Q: What does GFN1-xTB (tight binding) give for WZrS4 [P-3m1, No. 164] (remark: doubtful: it relaxed to a cell whose proportions differ from the given one's by over 8%)?
A: The elastic tensor component C33 is 77.66 GPa, the elastic tensor component C44 is 9.01 GPa and the ν_VRH is 0.315.

Task: estimate the PBE result for Mg2CdZnTe4 [Cm].
Answer: computed energy gap 1.34 eV